First-principles data

compound	system	method	remark	formation energy spread (1σ) over sites at charge +1 [eV]
fluorine-on-oxygen substitutional defect in InGaZnO4 (amorphous, low density, 5.24 g/cm³)	E_F = E_CBM, μ referenced to ½F2 and ½O2	HISS	a learned potential made the glass; not checked against measurements	0.27